Calculated properties

| Formula | Space group | Case | Theory | Remark | Transverse orbital magnetoresistance Δρ/ρ (averaged over three axes, with field times mean free path at 100 T nm) [%] | Transverse orbital magnetoresistance Δρ/ρ (averaged over three axes, with field times mean free path at 1000 T nm) [%] | Longitudinal orbital magnetoresistance Δρ/ρ (averaged over three axes, with field times mean free path at 100 T nm) [%] | Longitudinal orbital magnetoresistance Δρ/ρ (averaged over three axes, with field times mean free path at 1000 T nm) [%] |
|---|---|---|---|---|---|---|---|---|
| Y5Ir2 | C2/c | r2SCAN structure, axes b < c < a | r2SCAN + SOC + Boltzmann transport with a constant mean free path | not checked against measurements | 4.0 | 110 | 1.9 | 37 |
| CaBe2Ge2-type Ir2Si2Y | - | r²SCAN geometry | HSE06 + Boltzmann transport with a constant mean free path | not checked against measurements | 2.0 | 57 | 0.65 | 10 |